DFT results

Within SCAN, trinickel boride (Ni3B) in Pnma is found to have an average DOS within approximately ±0.4 eV of the Fermi level of 0.845 states/eV per atom.

LiInIr4O8 in F-43m (under biaxial strain of -1% in the (001) plane) was studied in GGA-PBE, where its average DOS within approximately ±0.4 eV of the Fermi level equals 0.307 states/eV per atom, its strain energy equals 1.256 meV per atom and its ⟨σ_∥⟩ (tension positive) equals -1.487 GPa.

Within LDA, GeGa4Te7 in P-3m1 is found to have an average DOS within approximately ±0.4 eV of the Fermi level of 0.465 states/eV per atom.

NbTi3O8 in C2/m (-2.4% uniaxial strain parallel to [100]) was studied in revPBE (remark: doubtful), where its average DOS within approximately ±0.4 eV of the Fermi level equals 0.364 states/eV per atom.